First-principles data

r2SCAN ΔSCF on r2SCAN+rVV10 geometries gives a surface O atom (bonded to Si, and to B of the adsorbate; 1.2 Å below the adsorbate-free surface's top heavy atom) beside reacted BCl3 (split into BCl2 (on O) and CH3Cl (with CH3 from the slab, with no bond to the surface)) on SiO2(101) (α-cristobalite, 4.9 OCH3 nm⁻²) (coverage 0.61 per nm²) (remark: its lab check passed, but had no case like this; other products may be lower) a binding energy Eb of the oxygen 1s level with respect to the vacuum level of the surface without adsorbates (calibrated to one measured line) of 537.54 eV, an O 1s core-level shift with respect to the substrate line of 0.69 eV, an initial-state component of the O 1s binding energy shift with respect to the substrate line of 0.67 eV and an O 1s XPS shift due to final-state effects, measured from the substrate's own peak of 0.02 eV.

PBEsol ΔSCF on r2SCAN+rVV10 geometries predicts that a surface O atom (bonded to 3 Hf; 2.7 Å below the adsorbate-free surface's top heavy atom; one of 2 alike) beside intact adsorbed CHF3 on bare monoclinic HfO2(001) (coverage 0.95 per nm²) (remark: its lab check passed, but had no case like this; the surface is metastable, as it has a lower form; a bond of the surface opens) has a binding energy Eb of the oxygen 1s level with respect to the vacuum level of the surface without adsorbates (calibrated to one measured line) of 536.11 eV and an O 1s core-level shift with respect to the substrate line of -0.07 eV.

PBEsol ΔSCF on r2SCAN+rVV10 geometries predicts that a surface O atom (bonded to 2 Zr, and to Hf of the adsorbate; 0.3 Å below the adsorbate-free surface's top heavy atom) beside the adsorbed product of the step O-Hf(NEtMe)3* + H2O → O-Hf(NEtMe)2(OH)* + HNEtMe (earlier: Hf(NEtMe)4 binds at O-H and loses NEtMe as HNEtMe) on hydroxylated monoclinic ZrO2(001), with 7.5 bridging OH per nm² (coverage 0.93 per nm²) (remark: its lab check passed, but had no case like this; the product may have lower forms) has a binding energy Eb of the oxygen 1s level with respect to the vacuum level of the surface without adsorbates (calibrated to one measured line) of 535.17 eV and an O 1s core-level shift with respect to the substrate line of 0.04 eV.

r2SCAN ΔSCF on r2SCAN+rVV10 geometries gives a surface O atom (bonded to H and 2 La; 0.2 Å above the adsorbate-free surface's top heavy atom) beside reacted F2 (split into 2 × F (on La)) on hydroxylated hexagonal La2O3(0001) surface at a coverage of 10.0 OH nm⁻² (coverage 0.83 per nm²) (remark: its lab check passed, but had no case like this; one of several forms of this termination; the surface is metastable, as it has a lower form; other products may be lower; a little less sure, as it converged slowly) a binding energy Eb of the oxygen 1s level with respect to the vacuum level of the surface without adsorbates (calibrated to one measured line) of 534.24 eV.